Relaxed structures from a DFT study of N on O's site next to N on O's site in Al2O3 (C2/m)

They can include metastable forms and reference structures, such as a clean host or a free molecule. Learned potentials proposed many of the starting structures, and made any amorphous part.

A periodic cell (Al76N2O112, charge +2), relaxed in HSE06:
190
Lattice="1.3653 11.6324 -5.4461 -10.4372 5.8162 -5.4461 3.1706 7.2702 10.8922" pbc="T T T"
Al -8.409 14.546 -9.277
Al -8.406 17.446 -9.279
O -8.033 11.637 -7.553
O -8.023 14.536 -7.565
O -8 17.445 -7.574
Al -5.221 15.992 -7.081
Al -5.201 13.089 -7.033
O -4.269 11.631 -6.764
O -4.266 14.552 -6.765
Al -2.414 14.518 -6.515
Al -8.328 10.179 -6.427
Al -8.331 13.088 -6.424
Al -8.324 15.996 -6.442
O -6.503 10.186 -5.788
O -0.593 11.623 -5.816
O -6.496 13.093 -5.792
O -6.487 15.985 -5.804
O -6.498 18.905 -5.812
O -2.561 15.959 -5.22
O -8.502 8.742 -5.07
O -2.584 10.172 -5.089
O -8.5 11.637 -5.058
O -2.584 13.079 -5.093
O -8.5 14.53 -5.068
Al -6.65 5.826 -4.453
Al -0.749 10.16 -4.467
Al -0.749 13.023 -4.471
Al -6.679 17.463 -4.453
Al -6.656 8.731 -4.436
Al -6.65 11.639 -4.434
Al -6.668 14.542 -4.444
Al -6.654 20.359 -4.445
O -4.808 8.727 -4.118
O 1.09 10.178 -4.122
O -4.802 11.655 -4.11
O 1.085 13.076 -4.13
O -4.794 14.56 -4.081
Al -3.909 16.032 -4.112
O -4.831 17.492 -4.147
Al -3.878 10.187 -3.855
Al -3.869 7.272 -3.846
Al -3.848 13.096 -3.814
O -6.973 4.367 -3.329
O -6.961 7.273 -3.312
O -1.07 8.714 -3.339
O -6.956 10.187 -3.302
O -1.081 11.603 -3.318
O -6.952 13.101 -3.305
O -1.074 14.454 -3.338
O -6.958 16.001 -3.317
O -6.959 18.906 -3.309
O -6.974 21.814 -3.319
N -1.679 16.878 -2.864
N -2.858 16.565 -2.583
O -3.428 4.365 -2.178
O -3.472 7.268 -2.124
O -3.481 10.185 -2.146
O -3.481 13.111 -2.086
O -3.463 18.989 -2.109
Al -0.628 8.736 -1.662
Al -0.665 5.809 -1.602
Al -6.572 7.265 -1.608
Al -6.558 10.184 -1.601
Al -0.666 11.623 -1.617
Al -6.539 13.098 -1.61
Al -0.658 14.506 -1.629
Al -6.545 16.008 -1.619
Al -6.533 18.902 -1.611
Al -6.568 21.813 -1.613
O -5.559 14.569 -1.351
O -5.544 17.437 -1.376
O 0.258 4.358 -1.295
O -5.629 5.803 -1.318
O 0.25 7.271 -1.291
O -5.628 8.718 -1.312
O 0.279 10.183 -1.325
O -5.615 11.64 -1.307
O 0.273 13.069 -1.319
O 0.294 15.951 -1.299
Al -0.628 17.41 -1.335
O -5.621 20.367 -1.316
Al -3.786 5.799 -1.047
Al -3.81 8.745 -1.04
Al -3.784 11.597 -0.998
Al 2.117 13.083 -1.001
Al -3.787 20.42 -0.975
Al -3.754 17.58 -0.923
Al -3.833 14.377 -0.785
O -1.949 2.883 -0.4
O -1.955 8.768 -0.439
O -7.854 10.183 -0.365
O -1.962 11.642 -0.36
O -7.839 13.097 -0.379
O -1.995 14.581 -0.415
O -1.954 5.829 -0.283
O -1.975 17.484 -0.227
O -3.948 15.982 0.282
O -3.907 7.23 0.414
O -3.94 10.168 0.36
O 1.952 11.628 0.364
O -3.947 13.042 0.439
O 1.962 14.538 0.365
O -3.952 18.928 0.4
O -3.944 21.82 0.37
Al -2.069 7.433 0.784
Al -2.148 4.231 0.922
Al -2.118 10.214 0.997
Al -8.015 11.63 0.995
Al -2.092 13.066 1.039
Al -2.116 16.012 1.046
Al -2.123 18.925 1.069
O -6.175 8.742 1.318
O -0.287 10.171 1.306
O -6.181 11.628 1.324
O -0.273 13.093 1.311
O -6.152 14.54 1.291
O -0.273 16.007 1.318
O -6.16 17.452 1.295
O -0.271 18.891 1.318
O -6.179 20.365 1.331
O -0.357 4.374 1.375
O -0.343 7.241 1.351
Al 0.631 2.909 1.61
Al 0.643 5.803 1.618
Al -5.244 7.304 1.629
Al 0.637 8.712 1.61
Al -5.236 10.187 1.616
Al 0.656 11.626 1.6
Al 0.67 14.546 1.607
Al -5.237 16.001 1.602
Al 0.685 17.451 1.635
Al -5.257 18.914 1.637
Al -5.274 13.075 1.662
O -2.421 8.7 2.086
O -2.421 11.626 2.145
O -2.43 14.543 2.123
O -2.474 17.445 2.178
O -2.427 20.377 2.152
O 1.057 2.905 3.309
O 1.056 5.809 3.316
O 1.05 8.71 3.304
O -4.821 10.208 3.317
O 1.054 11.623 3.302
O -4.832 13.097 3.338
O 1.06 14.537 3.312
O -4.851 16.001 3.312
O 1.071 17.443 3.328
O 1.061 20.337 3.294
Al -2.054 8.714 3.814
Al -2.033 14.538 3.846
Al -2.024 11.623 3.855
Al -2.036 17.444 3.872
O -1.108 7.251 4.081
O -1.1 10.156 4.109
O -6.991 11.632 4.122
O -1.094 13.084 4.118
O -6.989 14.532 4.115
O -1.094 15.99 4.126
Al 0.766 7.268 4.443
Al 0.749 10.172 4.433
Al 0.754 13.08 4.435
Al 0.777 4.347 4.452
Al -5.153 11.65 4.466
Al -5.157 14.549 4.464
Al 0.748 15.985 4.452
Al 0.739 18.892 4.452
O -3.318 8.731 5.092
O 2.598 10.173 5.057
O -3.318 11.639 5.089
O 2.6 13.069 5.07
O -3.329 14.556 5.085
O 2.579 15.987 5.075
O 0.586 5.825 5.803
O 0.595 8.717 5.792
O 0.601 11.624 5.787
O -5.31 13.094 5.816
O 0.598 14.525 5.807
Al 2.429 8.722 6.423
Al -3.47 10.188 6.44
Al 2.426 11.632 6.427
Al 2.425 14.532 6.427
O -1.633 10.18 6.763
O -1.637 13.091 6.765
Al -0.701 8.721 7.033
Al -0.695 11.637 7.02
O 2.121 7.274 7.564
O 2.131 10.174 7.552
O 2.12 13.08 7.58
Al 2.507 7.265 9.277
Al 2.526 10.166 9.255

A periodic cell (Al76N2O112), relaxed in HSE06:
190
Lattice="1.3653 11.6324 -5.4461 -10.4372 5.8162 -5.4461 3.1706 7.2702 10.8922" pbc="T T T"
Al -8.401 14.541 -9.28
Al -8.417 17.454 -9.277
O -8.04 11.645 -7.579
O -8.013 14.547 -7.572
O -8.007 17.458 -7.573
Al -5.2 13.097 -7.05
Al -5.202 15.997 -7.06
O -4.262 14.549 -6.767
O -4.258 11.657 -6.748
Al -8.35 10.191 -6.451
Al -8.331 13.094 -6.436
Al -2.423 14.547 -6.438
Al -8.321 16 -6.438
O -6.574 10.249 -5.833
O -0.571 11.652 -5.817
O -6.502 13.103 -5.814
O -6.492 16 -5.812
O -6.489 18.908 -5.818
O -8.497 8.729 -5.082
O -2.498 10.246 -5.057
O -8.506 11.658 -5.068
O -2.571 13.102 -5.073
O -8.484 14.552 -5.076
O -2.582 16.003 -5.081
N -4.714 8.725 -4.69
Al -6.661 5.809 -4.463
Al -6.672 8.726 -4.519
Al -6.662 11.642 -4.46
Al -6.652 14.545 -4.451
Al -6.646 17.448 -4.453
Al -6.646 20.354 -4.456
Al -0.724 10.193 -4.438
Al -0.744 13.096 -4.45
O 1.101 10.178 -4.12
O -4.814 11.66 -4.141
O 1.093 13.097 -4.122
O -4.809 14.551 -4.12
O -4.805 17.451 -4.121
Al -3.864 7.249 -3.914
Al -3.865 10.201 -3.913
Al -3.871 13.1 -3.835
Al -3.868 15.999 -3.828
O -6.969 4.359 -3.32
O -6.915 7.291 -3.339
O -1.042 8.725 -3.318
O -6.913 10.162 -3.337
O -1.034 11.649 -3.307
O -6.967 13.091 -3.316
O -1.063 14.549 -3.31
O -6.96 15.998 -3.315
O -6.958 18.903 -3.318
O -6.963 21.803 -3.318
O -3.529 7.293 -2.186
O -3.526 10.16 -2.186
O -3.476 4.366 -2.134
O -3.471 13.088 -2.127
O -3.461 15.99 -2.118
O -3.465 18.895 -2.128
Al -0.659 5.821 -1.607
Al -6.564 7.274 -1.624
Al -0.656 8.733 -1.614
Al -6.563 10.184 -1.622
Al -0.652 11.642 -1.602
Al -6.566 13.091 -1.611
Al -0.667 14.544 -1.602
Al -6.558 15.991 -1.61
Al -0.67 17.449 -1.608
Al -6.545 18.89 -1.615
Al -6.555 21.798 -1.612
O -5.629 8.728 -1.351
O 0.259 4.361 -1.313
O -5.636 5.819 -1.326
O 0.268 7.279 -1.314
O 0.278 10.186 -1.316
O -5.631 11.639 -1.324
O 0.277 13.097 -1.31
O -5.622 14.539 -1.318
O 0.267 15.998 -1.311
O -5.611 17.437 -1.323
O -5.615 20.346 -1.326
Al -3.798 5.827 -1.017
Al -3.794 8.727 -1.023
Al -3.79 11.625 -1.015
Al 2.115 13.093 -0.991
Al -3.782 14.536 -0.982
Al -3.777 17.443 -0.983
Al -3.777 20.351 -0.994
O -1.959 2.921 -0.363
O -1.969 5.835 -0.381
O -1.969 8.731 -0.389
O -7.857 10.178 -0.373
O -1.964 11.624 -0.379
O -7.861 13.082 -0.368
O -1.952 14.537 -0.343
O -1.95 17.443 -0.344
O -3.951 7.276 0.343
O -3.95 10.181 0.343
O 1.959 11.636 0.368
O -3.937 13.095 0.379
O 1.956 14.541 0.373
O -3.933 15.988 0.389
O -3.932 18.884 0.381
O -3.943 21.798 0.363
Al -2.124 4.368 0.994
Al -2.125 7.276 0.983
Al -2.119 10.182 0.982
Al -8.017 11.626 0.991
Al -2.111 13.093 1.015
Al -2.108 15.991 1.023
Al -2.104 18.892 1.017
O -0.286 4.373 1.326
O -0.291 7.282 1.323
O -6.169 8.72 1.311
O -0.28 10.179 1.318
O -6.178 11.622 1.31
O -0.271 13.08 1.324
O -6.179 14.533 1.316
O -6.17 17.44 1.314
O -0.265 18.9 1.326
O -6.161 20.357 1.313
O -0.272 15.99 1.351
Al 0.654 2.92 1.612
Al 0.643 5.829 1.615
Al -5.231 7.27 1.608
Al 0.657 8.727 1.61
Al -5.235 10.174 1.602
Al 0.664 11.627 1.611
Al -5.249 13.077 1.602
Al 0.662 14.534 1.621
Al -5.245 15.985 1.613
Al 0.663 17.445 1.624
Al -5.243 18.897 1.607
O -2.437 5.824 2.128
O -2.44 8.729 2.118
O -2.43 11.631 2.126
O -2.425 20.352 2.134
O -2.375 14.558 2.186
O -2.373 17.426 2.186
O 1.061 2.916 3.317
O 1.057 5.816 3.318
O 1.059 8.721 3.315
O -4.839 10.17 3.31
O 1.065 11.627 3.316
O -4.867 13.069 3.306
O 1.012 14.557 3.337
O -4.859 15.993 3.318
O 1.013 17.428 3.339
O 1.067 20.36 3.32
Al -2.033 8.719 3.827
Al -2.03 11.618 3.835
Al -2.037 14.517 3.913
Al -2.037 17.47 3.914
O -1.096 7.268 4.121
O -1.092 10.167 4.12
O -6.995 11.622 4.122
O -1.088 13.058 4.141
O -7.002 14.541 4.12
Al -5.158 11.622 4.449
Al -5.177 14.525 4.437
Al 0.745 4.364 4.456
Al 0.745 7.27 4.453
Al 0.75 10.174 4.451
Al 0.761 13.077 4.459
Al 0.771 15.992 4.519
Al 0.76 18.909 4.463
N -1.188 15.994 4.69
O -3.32 8.716 5.081
O 2.583 10.167 5.076
O -3.33 11.616 5.073
O 2.604 13.06 5.068
O -3.404 14.472 5.057
O 2.596 15.989 5.082
O 0.588 5.811 5.818
O 0.591 8.718 5.812
O 0.6 11.616 5.814
O -5.331 13.066 5.817
O 0.673 14.47 5.833
Al 2.42 8.718 6.438
Al -3.479 10.172 6.437
Al 2.43 11.624 6.436
Al 2.448 14.528 6.451
O -1.644 13.061 6.747
O -1.639 10.17 6.766
Al -0.699 8.721 7.06
Al -0.702 11.621 7.05
O 2.106 7.26 7.573
O 2.111 10.172 7.572
O 2.139 13.073 7.579
Al 2.515 7.264 9.277
Al 2.499 10.178 9.28

A periodic cell (Al76N2O112, charge -2), relaxed in HSE06:
190
Lattice="1.3653 11.6324 -5.4461 -10.4372 5.8162 -5.4461 3.1706 7.2702 10.8922" pbc="T T T"
Al -8.426 14.542 -9.283
Al -8.421 17.443 -9.282
O -8.063 11.672 -7.602
O -8.038 14.552 -7.579
O -8.04 17.446 -7.569
Al -5.19 13.077 -7.053
Al -5.188 15.997 -7.074
O -4.214 11.646 -6.799
O -4.247 14.542 -6.776
Al -8.259 10.17 -6.448
Al -8.331 13.082 -6.436
Al -2.406 14.538 -6.442
Al -8.332 15.993 -6.441
N -6.498 10.212 -5.804
O -0.585 11.634 -5.81
O -6.493 13.15 -5.835
O -6.487 16.009 -5.826
O -6.494 18.901 -5.81
O -8.562 8.724 -5.094
O -2.573 10.188 -5.084
O -8.525 11.715 -5.078
O -2.565 13.102 -5.082
O -8.49 14.568 -5.082
O -2.57 15.998 -5.078
Al -6.633 8.724 -4.573
Al -6.652 5.886 -4.488
Al -0.761 10.183 -4.452
Al -6.648 11.56 -4.494
Al -0.742 13.092 -4.454
Al -6.642 14.519 -4.473
Al -6.647 17.439 -4.466
Al -6.654 20.347 -4.459
O -4.776 8.725 -4.067
O 1.064 10.174 -4.112
O -4.783 11.654 -4.094
O 1.075 13.083 -4.101
O -4.795 14.546 -4.129
O -4.805 17.448 -4.125
Al -3.88 7.264 -3.836
Al -3.877 10.186 -3.837
Al -3.858 13.095 -3.831
Al -3.867 15.997 -3.839
O -6.949 4.368 -3.328
O -7.005 7.275 -3.278
O -1.081 8.728 -3.317
O -7.006 10.173 -3.281
O -1.077 11.639 -3.315
O -6.951 13.079 -3.337
O -1.069 14.547 -3.315
O -6.953 15.985 -3.332
O -6.96 18.889 -3.324
O -6.965 21.798 -3.325
O -3.455 4.355 -2.122
O -3.459 7.266 -2.121
O -3.46 10.188 -2.119
O -3.46 13.097 -2.121
O -3.473 15.996 -2.132
O -3.482 18.899 -2.128
Al -0.651 5.82 -1.607
Al -6.558 7.273 -1.614
Al -0.681 8.735 -1.612
Al -6.561 10.169 -1.616
Al -0.675 11.64 -1.61
Al -6.561 13.072 -1.637
Al -0.665 14.547 -1.611
Al -6.564 15.981 -1.625
Al -0.663 17.457 -1.609
Al -6.572 18.887 -1.616
Al -6.579 21.794 -1.615
O 0.279 4.378 -1.321
O -5.617 5.817 -1.307
O 0.251 7.292 -1.32
O -5.618 8.723 -1.292
O 0.253 10.186 -1.315
O -5.622 11.628 -1.314
O 0.26 13.09 -1.314
O -5.625 14.53 -1.337
O 0.266 16.002 -1.318
O -5.629 17.436 -1.336
O -5.641 20.34 -1.327
Al -3.78 5.816 -0.998
Al -3.786 8.727 -1
Al -3.787 11.637 -0.992
Al 2.108 13.086 -0.999
Al -3.784 14.543 -0.991
Al -3.786 17.446 -0.992
Al -3.795 20.354 -0.986
O -1.938 2.913 -0.364
O -1.953 5.822 -0.36
O -1.964 8.734 -0.356
O -7.863 10.171 -0.367
O -1.96 11.638 -0.357
O -7.858 13.078 -0.384
O -1.956 14.546 -0.369
O -1.958 17.451 -0.373
O -3.942 7.272 0.375
O -3.946 10.184 0.378
O 1.954 11.632 0.367
O -3.946 13.089 0.369
O 1.954 14.534 0.369
O -3.948 15.995 0.357
O -3.953 18.897 0.364
O -3.96 21.782 0.371
Al -2.107 4.367 0.994
Al -2.12 7.276 0.999
Al -2.121 10.187 1.004
Al -8.017 11.622 0.985
Al -2.114 13.096 1.01
Al -2.108 15.997 1.014
Al -2.111 18.902 1.005
O -0.288 4.372 1.345
O -0.293 7.282 1.338
O -6.18 8.718 1.325
O -0.279 10.181 1.328
O -6.185 11.617 1.301
O -0.266 13.082 1.319
O -6.181 14.529 1.278
O -0.256 15.994 1.308
O -6.185 17.455 1.28
O -0.259 18.902 1.313
O -6.195 20.365 1.302
Al 0.66 2.91 1.609
Al 0.658 5.825 1.607
Al -5.24 7.27 1.612
Al 0.66 8.726 1.606
Al -5.247 10.174 1.615
Al 0.664 11.63 1.613
Al -5.256 13.076 1.6
Al 0.663 14.537 1.616
Al -5.264 15.993 1.582
Al 0.667 17.447 1.616
Al -5.261 18.91 1.598
O -2.437 5.823 2.134
O -2.436 8.732 2.138
O -2.425 11.636 2.136
O -2.395 14.543 2.123
O -2.393 17.453 2.12
O -2.414 20.361 2.127
O 1.027 2.908 3.327
O 1.041 5.821 3.32
O 1.06 8.724 3.314
O -4.863 10.162 3.32
O 1.087 11.622 3.312
O -4.892 13.042 3.294
O 1.109 14.532 3.309
O -4.914 15.992 3.267
O 1.112 17.453 3.308
O 1.095 20.362 3.312
Al -2.03 8.737 3.843
Al -2.03 11.653 3.85
Al -2.035 14.552 3.871
Al -2.032 17.444 3.868
O -1.094 7.28 4.125
O -1.085 10.186 4.121
O -7.015 11.605 4.124
O -1.048 13.078 4.097
O -6.988 14.52 4.124
O -1.024 15.996 4.074
Al 0.745 4.361 4.446
Al 0.749 7.269 4.448
Al 0.752 10.178 4.449
Al 0.755 13.086 4.445
Al -5.09 14.545 4.446
Al 0.755 15.994 4.44
Al 0.761 18.902 4.444
Al -5.163 11.633 4.465
O -3.324 8.711 5.08
O 2.582 10.166 5.069
O -3.328 11.567 5.067
O 2.577 13.074 5.076
N -3.329 14.504 5.091
O 2.573 15.987 5.082
O 0.592 5.815 5.811
O 0.598 8.719 5.811
O 0.601 11.614 5.815
O -5.358 13.003 5.82
O 0.596 14.528 5.81
Al 2.425 8.717 6.435
Al -3.479 10.194 6.437
Al 2.42 11.63 6.442
Al 2.408 14.542 6.441
O -1.626 10.169 6.767
O -1.615 13.065 6.801
Al -0.695 8.721 7.06
Al -0.694 11.623 7.064
O 2.121 7.261 7.566
O 2.132 10.172 7.576
O 2.11 13.086 7.576
Al 2.52 7.262 9.28
Al 2.554 10.176 9.29

A periodic cell (Al76N2O112, charge +2), relaxed in DD-r2SCAN (33.2% exact exchange):
190
Lattice="1.3586 11.5454 -5.41 -10.3475 5.7727 -5.41 3.1359 7.2159 10.82" pbc="T T T"
Al -8.33 14.437 -9.215
Al -8.326 17.315 -9.217
O -7.957 11.549 -7.502
O -7.947 14.427 -7.514
O -7.924 17.314 -7.523
Al -5.156 12.992 -6.986
Al -5.177 15.873 -7.035
O -4.228 11.544 -6.721
O -4.225 14.443 -6.722
Al -2.388 14.408 -6.47
Al -8.254 10.102 -6.384
Al -8.257 12.99 -6.381
Al -8.25 15.876 -6.398
O -0.583 11.535 -5.775
O -6.438 12.995 -5.752
O -6.428 15.866 -5.762
O -6.439 18.763 -5.77
O -6.444 10.11 -5.747
O -2.538 15.838 -5.183
O -2.56 10.095 -5.056
O -2.56 12.981 -5.061
O -8.429 8.676 -5.039
O -8.428 11.55 -5.026
O -8.428 14.421 -5.036
Al -6.593 5.782 -4.424
Al -6.599 8.665 -4.407
Al -0.741 10.084 -4.437
Al -6.594 11.551 -4.405
Al -0.74 12.925 -4.442
Al -6.612 14.432 -4.414
Al -6.622 17.333 -4.423
Al -6.597 20.207 -4.416
O -4.766 8.661 -4.088
O 1.083 10.102 -4.092
O -4.761 11.566 -4.08
O 1.079 12.978 -4.101
O -4.755 14.447 -4.054
Al -3.876 15.909 -4.084
O -4.789 17.359 -4.116
Al -3.831 7.217 -3.819
Al -3.84 10.11 -3.828
Al -3.811 12.996 -3.789
O -6.918 4.335 -3.306
O -6.907 7.218 -3.289
O -1.064 8.648 -3.314
O -6.902 10.11 -3.279
O -1.075 11.516 -3.295
O -6.899 13.001 -3.282
O -1.064 14.346 -3.316
O -6.903 15.881 -3.295
O -6.904 18.764 -3.286
O -6.919 21.651 -3.296
N -1.665 16.759 -2.847
N -2.831 16.433 -2.562
O -3.394 4.332 -2.162
O -3.437 7.213 -2.108
O -3.446 10.108 -2.13
O -3.447 13.013 -2.074
O -3.431 18.847 -2.093
Al -0.663 5.765 -1.591
Al -6.52 7.21 -1.597
Al -0.627 8.67 -1.649
Al -6.506 10.108 -1.59
Al -0.662 11.536 -1.606
Al -6.488 13 -1.6
Al -0.652 14.398 -1.619
Al -6.494 15.888 -1.608
Al -6.483 18.761 -1.6
Al -6.517 21.65 -1.602
O -5.499 17.307 -1.368
O 0.258 4.325 -1.288
O -5.582 5.759 -1.31
O 0.249 7.215 -1.284
O -5.581 8.652 -1.304
O 0.278 10.106 -1.317
O -5.567 11.553 -1.3
O 0.273 12.971 -1.311
O -5.512 14.46 -1.345
O 0.293 15.833 -1.293
Al -0.62 17.284 -1.325
O -5.574 20.215 -1.308
Al -3.754 5.755 -1.037
Al -3.776 8.679 -1.03
Al -3.751 11.511 -0.99
Al 2.102 12.985 -0.993
Al -3.756 20.268 -0.968
Al -3.723 17.449 -0.914
Al -3.799 14.272 -0.784
O -1.932 2.86 -0.395
O -1.939 8.701 -0.43
O -7.789 10.107 -0.359
O -1.945 11.555 -0.356
O -7.774 12.999 -0.373
O -1.976 14.472 -0.41
O -1.937 5.783 -0.277
O -1.957 17.354 -0.226
O -3.917 15.864 0.278
O -3.878 7.175 0.411
O -3.909 10.092 0.357
O 1.935 11.541 0.36
O -3.916 12.946 0.431
O 1.944 14.43 0.361
O -3.922 18.787 0.396
O -3.913 21.657 0.366
Al -2.055 7.375 0.785
Al -2.131 4.198 0.915
Al -2.103 10.137 0.991
Al -7.952 11.543 0.988
Al -2.078 12.968 1.031
Al -2.1 15.892 1.037
Al -2.107 18.785 1.061
O -0.342 7.187 1.346
O -6.128 8.676 1.312
O -0.287 10.094 1.3
O -6.133 11.541 1.318
O -0.274 12.995 1.305
O -6.103 14.432 1.284
O -0.272 15.888 1.311
O -6.112 17.322 1.289
O -0.27 18.749 1.313
O -6.132 20.213 1.325
O -0.355 4.34 1.368
Al 0.629 2.886 1.6
Al 0.64 5.759 1.609
Al -5.202 7.249 1.619
Al 0.634 8.647 1.6
Al -5.192 10.111 1.606
Al 0.652 11.54 1.591
Al -5.227 12.977 1.65
Al 0.666 14.437 1.597
Al -5.191 15.882 1.591
Al 0.682 17.32 1.626
Al -5.213 18.774 1.627
O -2.408 8.634 2.075
O -2.408 11.539 2.131
O -2.417 14.434 2.109
O -2.414 20.224 2.139
O -2.46 17.315 2.163
O 1.05 2.883 3.287
O 1.049 5.766 3.295
O 1.045 8.646 3.283
O -4.78 10.131 3.296
O 1.047 11.537 3.28
O -4.79 12.999 3.315
O 1.053 14.429 3.29
O -4.81 15.881 3.29
O 1.064 17.312 3.307
O 1.054 20.184 3.272
Al -2.043 8.651 3.79
Al -2.014 11.538 3.829
Al -2.023 14.43 3.819
Al -2.026 17.314 3.846
O -1.099 7.2 4.055
O -1.093 10.081 4.081
O -6.937 11.545 4.093
O -1.088 12.987 4.089
O -6.934 14.422 4.086
O -1.088 15.87 4.097
Al 0.767 4.315 4.424
Al 0.758 7.215 4.415
Al 0.74 10.096 4.405
Al -5.113 11.563 4.437
Al 0.745 12.982 4.407
Al -5.117 14.44 4.435
Al 0.739 15.865 4.424
Al 0.731 18.751 4.423
O 2.574 10.098 5.027
O 2.575 12.972 5.039
O 2.554 15.867 5.045
O -3.294 8.666 5.062
O -3.294 11.552 5.057
O -3.305 14.447 5.054
O 0.59 11.537 5.748
O 0.574 5.781 5.763
O 0.584 8.653 5.752
O -5.273 12.996 5.775
O 0.586 14.416 5.767
Al 2.403 8.657 6.381
Al -3.449 10.112 6.397
Al 2.4 11.545 6.385
Al 2.399 14.423 6.386
O -1.626 10.104 6.721
O -1.63 12.993 6.724
Al -0.698 8.656 6.987
Al -0.693 11.549 6.975
O 2.092 7.22 7.515
O 2.103 10.098 7.503
O 2.092 12.982 7.531
Al 2.475 7.21 9.216
Al 2.495 10.089 9.194

A periodic cell (Al76N2O112), relaxed in DD-r2SCAN (33.2% exact exchange):
190
Lattice="1.3586 11.5454 -5.41 -10.3475 5.7727 -5.41 3.1359 7.2159 10.82" pbc="T T T"
Al -8.321 14.432 -9.218
Al -8.338 17.324 -9.215
O -7.965 11.558 -7.529
O -7.937 14.438 -7.522
O -7.931 17.328 -7.523
Al -5.155 13 -7.003
Al -5.157 15.878 -7.013
O -4.217 11.57 -6.704
O -4.221 14.44 -6.723
Al -8.276 10.115 -6.408
Al -8.257 12.996 -6.393
Al -2.397 14.438 -6.394
Al -8.247 15.881 -6.395
O -6.517 10.173 -5.792
O -0.56 11.566 -5.776
O -6.443 13.005 -5.773
O -6.434 15.881 -5.771
O -6.431 18.766 -5.777
O -8.426 8.664 -5.05
O -2.474 10.17 -5.025
O -8.434 11.572 -5.036
O -2.548 13.005 -5.041
O -8.413 14.443 -5.044
O -2.559 15.883 -5.049
N -4.671 8.66 -4.654
Al -6.617 8.661 -4.489
Al -6.605 5.765 -4.434
Al -0.716 10.117 -4.408
Al -6.606 11.555 -4.43
Al -0.736 12.998 -4.42
Al -6.595 14.436 -4.421
Al -6.59 17.318 -4.423
Al -6.59 20.202 -4.426
O 1.094 10.102 -4.09
O -4.772 11.573 -4.111
O 1.086 12.999 -4.092
O -4.768 14.443 -4.091
O -4.764 17.32 -4.092
Al -3.825 7.193 -3.886
Al -3.826 10.126 -3.885
Al -3.834 13.002 -3.809
Al -3.831 15.88 -3.802
O -6.914 4.326 -3.297
O -6.862 7.236 -3.316
O -1.036 8.66 -3.295
O -6.86 10.086 -3.314
O -1.028 11.562 -3.283
O -6.912 12.994 -3.293
O -1.056 14.44 -3.287
O -6.906 15.878 -3.292
O -6.904 18.761 -3.295
O -6.908 21.64 -3.295
O -3.493 7.238 -2.171
O -3.491 10.085 -2.17
O -3.442 4.334 -2.12
O -3.437 12.99 -2.113
O -3.427 15.87 -2.105
O -3.43 18.753 -2.114
Al -0.656 5.778 -1.596
Al -6.513 7.219 -1.613
Al -0.653 8.668 -1.602
Al -6.512 10.108 -1.61
Al -0.649 11.555 -1.591
Al -6.514 12.993 -1.6
Al -0.663 14.435 -1.591
Al -6.507 15.872 -1.599
Al -0.667 17.318 -1.597
Al -6.493 18.748 -1.604
Al -6.504 21.635 -1.601
O 0.258 4.328 -1.306
O -5.589 5.775 -1.319
O 0.267 7.224 -1.307
O -5.582 8.663 -1.344
O 0.277 10.11 -1.308
O -5.584 11.552 -1.317
O 0.276 12.999 -1.303
O -5.574 14.43 -1.311
O 0.267 15.878 -1.304
O -5.563 17.306 -1.315
O -5.568 20.194 -1.319
Al -3.765 5.783 -1.009
Al -3.761 8.662 -1.015
Al -3.758 11.539 -1.007
Al 2.099 12.995 -0.984
Al -3.75 14.428 -0.975
Al -3.744 17.312 -0.976
Al -3.745 20.198 -0.987
O -1.942 2.899 -0.358
O -1.952 5.791 -0.376
O -1.951 8.665 -0.383
O -7.792 10.102 -0.368
O -1.947 11.537 -0.373
O -7.795 12.984 -0.363
O -1.935 14.429 -0.338
O -1.933 17.312 -0.339
O -3.921 7.222 0.34
O -3.919 10.105 0.339
O 1.941 11.549 0.364
O -3.907 12.996 0.374
O 1.938 14.432 0.368
O -3.903 15.868 0.384
O -3.902 18.743 0.376
O -3.913 21.635 0.359
Al -2.109 4.335 0.987
Al -2.11 7.221 0.977
Al -2.104 10.106 0.976
Al -7.954 11.539 0.984
Al -2.096 12.995 1.008
Al -2.093 15.872 1.015
Al -2.089 18.751 1.01
O -0.287 4.34 1.319
O -0.291 7.227 1.316
O -6.121 8.655 1.305
O -0.28 10.103 1.311
O -6.13 11.535 1.304
O -0.271 12.982 1.317
O -6.131 14.424 1.309
O -0.272 15.871 1.344
O -6.122 17.309 1.308
O -0.266 18.758 1.32
O -6.112 20.205 1.307
Al 0.65 2.898 1.602
Al 0.639 5.785 1.605
Al -5.187 7.215 1.598
Al 0.653 8.662 1.599
Al -5.191 10.098 1.592
Al 0.66 11.54 1.601
Al -5.205 12.979 1.592
Al 0.658 14.426 1.611
Al -5.201 15.866 1.603
Al 0.659 17.314 1.614
Al -5.199 18.756 1.597
O -2.424 5.78 2.114
O -2.427 8.663 2.105
O -2.417 11.544 2.113
O -2.412 20.2 2.121
O -2.363 14.448 2.171
O -2.361 17.296 2.171
O 1.054 2.894 3.295
O 1.05 5.772 3.296
O 1.052 8.655 3.293
O -4.798 10.093 3.288
O 1.058 11.54 3.294
O -4.826 12.971 3.284
O 1.006 14.448 3.315
O -4.819 15.874 3.296
O 1.008 17.298 3.317
O 1.06 20.208 3.298
Al -2.023 8.654 3.803
Al -2.02 11.531 3.81
Al -2.028 14.407 3.886
Al -2.029 17.34 3.887
O -1.09 7.213 4.093
O -1.086 10.091 4.091
O -6.94 11.535 4.093
O -1.082 12.961 4.112
O -6.948 14.432 4.09
Al 0.735 4.331 4.427
Al 0.736 7.215 4.424
Al 0.741 10.098 4.422
Al -5.118 11.535 4.421
Al 0.752 12.979 4.431
Al -5.138 14.417 4.409
Al 0.751 18.768 4.435
Al 0.763 15.873 4.49
N -1.183 15.874 4.655
O -3.295 8.65 5.05
O 2.559 10.091 5.045
O -3.306 11.529 5.042
O 2.58 12.962 5.037
O -3.38 14.364 5.026
O 2.572 15.87 5.051
O 0.577 5.767 5.777
O 0.58 8.653 5.771
O 0.589 11.529 5.774
O -5.294 12.968 5.777
O 0.662 14.361 5.793
Al 2.393 8.653 6.395
Al -3.457 10.096 6.395
Al 2.403 11.537 6.393
Al 2.422 14.419 6.408
O -1.633 10.093 6.724
O -1.637 12.964 6.705
Al -0.697 8.656 7.014
Al -0.699 11.534 7.004
O 2.077 7.206 7.524
O 2.083 10.095 7.523
O 2.111 12.975 7.53
Al 2.484 7.21 9.216
Al 2.467 10.102 9.219
